First-principles data

r2SCAN meta-GGA predicts that Al3GaPAsSb2 (space group Amm2) has an electron effective mass m* of 0.13 mₑ.

DFT (PBEsol) predicts that TiSi5C6 (space group P3m1) has an electron effective mass m* of 1.37 mₑ.

OFR2 gives Ca4HgO5 (space group I4/m) an electron effective mass m* of 0.41 mₑ.

HSE06+D3(BJ) gives ordered ZrS0.5Te0.25Se1.25 (space group P1) an electron effective mass m* of 0.44 mₑ.

HSE06 hybrid DFT gives Cd4SrO5 (space group I4/m) an electron effective mass m* of 0.22 mₑ.

r2SCAN meta-GGA gives MgGa2SnN4 (space group I-42m) an electron effective mass m* of 0.16 mₑ.

r²SCAN+SOC gives Sr2MgSb2 (space group Cmc21) an electron effective mass m* of 0.31 mₑ.

mBEEF gives Na2InRhCl6 (space group R3) an electron effective mass m* of 0.85 mₑ.